DFT results

## PtCuSi (Pnma)
r²SCAN results
unscreened plasma energy of free electrons: 4.84 eV
least unscreened plasma energy over polarisations: 3.89 eV
lowest plasmon: 19.62 eV
plasmonic quality −ε1/ε2 at 633 nm: 0.10
sunlight absorbed by an opaque piece: 42 %
daylight through a 10 nm film: 29 %

## calcium lead chloride (Ca5PbCl12) (C2/m)
r2SCAN+rVV10 results
volume: 27.9 Å³ per atom

## NH4La(C2O4)2 (P21/c)
r2SCAN+rVV10 results
bulk modulus: 37 GPa

## RbBeF3 (P212121)
r²SCAN results
electron effective mass: 0.58 electron masses